DFT results

Formula & Space group & Method & Electronic band gap (r2SCAN meta-GGA, SOC included) [eV] \\
\hline
Bi6Po2Te4Se3 & C2/m & r2SCAN with spin-orbit coupling & 0.13 \\